According to r2SCANh, tetragonal Ti15PbO32 (P-4m2, No. 115) has a theoretical band gap of 3.5 eV.
According to HSE06, orthorhombic Al2MgSiN4 (Pmn21, No. 31) has a theoretical least direct gap of 5.80 eV.
At the r2SCAN+rVV10 level, rhombohedral URbCl6 (R-3, No. 148) shows a density of 3.82 g/cm³, an energy above competing phases of -74 meV/atom and a cohesive energy of 3.99 eV/atom.
At the r²SCAN level, B2 CaCd (Pm-3m) shows a theoretical band gap of 0.0 eV.
According to r2SCAN+rVV10, trigonal Gd2AsI2 (P-3m1, No. 164) (remark: the magnetic order is undecided) has a net magnetic moment of 0.0 μB/atom.
According to RPBE, the rhombohedral Al3ZnZr2 (10-11) surface (R-3m, No. 166) has an adsorption energy of whole CO2 in RPBE of -1.71 eV.
At the r²SCAN level, tetragonal SnCd2S4 (I-42m, No. 121) shows a density of 4.17 g/cm³, an energy above competing phases of 33 meV/atom and a cohesive energy of 3.10 eV/atom.
At the r²SCAN level, the tetragonal Be2CuRu (211) surface (P4/mmm, No. 123) shows a surface energy of 2.8 J/m2.
According to HSE06, trigonal Nb2Mn2Zn2O9 (P-3c1, No. 165) has a largest atomic moment of 4.21 μB, a magnetisation of 0.00 T and a lead of parallel spins over the best other order of -45 meV per magnetic atom.
According to r2SCAN+rVV10, wurtzite-stannite MgCu2SiS4 has a density of 3.46 g/cm³, an energy above competing phases of 9 meV/atom and a cohesive energy of 4.25 eV/atom. When MgCu2SiS4 (Pmn21) is measured, the density is 3.392 g/cm³ (orthorhombic, from X-ray cell).
At the r2SCAN+U level, Ba16LaSc7Mo8O48 (I4/mmm) shows a formation energy of -3.1 eV/atom.
At the r²SCAN level, Li2MnSiS4 (I-4) shows a volume of 20 Å³/atom.
At the r²SCAN level, tetragonal AlCuZr4 (I422, No. 97) shows a volume of 20 Å³/atom.
At the r²SCAN level, triclinic AlGa7Si8O28 (P1, No. 1) shows a bulk modulus of 133 GPa.
According to the study of a defect (r2SCAN+rVV10, against HSE06's band edges), a Br atom occupying a Se lattice site (Br_Se) in monoclinic SiSeS (P21/c, No. 14) has a defect's formation energy in mid-gap, under the growth that favours it of 1.35 eV.
At the r²SCAN level, ErFeO3 (Pnma) shows a density of 8.20 g/cm³ and an energy above competing phases of -3 meV/atom. Experimentally, it has a density of 8.069 g/cm³ (single crystal, X-ray density, X-ray diffraction).